Calculated properties

compound & space group & functional & remark & mixing energy relative to Fr2ScAgCl6 and K2ScAgCl6 in the Fm-3m structure [meV per atom] \\
\hline
FrKScAgCl6 & F-43m & r²SCANh & doubtful: the cell and its end members may not have kept one structure & 2.859 \\